DFT results

GGA-PBEsol run on GeSiO4 (C2), (001) surface, 12.7 Å film finished: specific surface energy = 1.3 J/m^2
PET-OMAD-S (machine-learned potential) run on rhombohedral Hf2CN (R-3m), (11-20) facet, 8.1 Å film finished: specific surface energy = 3.3 J/m^2
GGA-PBEsol run on monoclinic BaNi2As2 (C2/m), (001) facet, 11.9 Å film (remark: doubtful: it includes the strain energy of another functional's geometry) finished: specific surface energy = 0.9 J/m^2
r²SCAN run on CsCl-type ScRu, (110) facet, 13.4 Å film (remark: doubtful: it includes the strain energy of another functional's geometry) finished: specific surface energy = 2.0 J/m^2
GGA-PBEsol run on orthorhombic Li2SiO3 (Cmc2_1), (110) facet, 14.0 Å film finished: specific surface energy = 1.0 J/m^2
GGA-PBEsol run on hexagonal ordered Ta0.5Nb0.5C (P-6m2), (11-20) facet, 9.1 Å film finished: specific surface energy = 2.8 J/m^2
MACE-MPA-0+D3(BJ) (machine-learned potential) run on rhombohedral In5P2AsSb2 (R3m), (11-20) facet, 6.5 Å film finished: specific surface energy = 0.6 J/m^2
GGA-PBEsol run on rhombohedral ordered In0.4Ga0.6As (R3m), (11-20) facet, 6.2 Å film finished: specific surface energy = 0.6 J/m^2
r²SCAN+D3(BJ) run on rhombohedral BeSiP2 (R3m), (11-20) facet, 10.8 Å film (remark: doubtful: it includes the strain energy of another functional's geometry) finished: specific surface energy = 1.2 J/m^2
PET-MAD-S 1.6 (machine-learned potential) run on ferroelectric LiNbO3 (R3c), (11-20) surface, 10.3 Å film finished: specific surface energy = 1.2 J/m^2
rigid-ion Morse (force field) run on cuprite (Cu2O), (111) facet, 5.0 Å film finished: specific surface energy = 0.7 J/m^2
PET-MAD-S 1.6 (machine-learned potential) run on rhombohedral Ti2N (R-3m), (11-20) facet, 6.0 Å film finished: specific surface energy = 3.0 J/m^2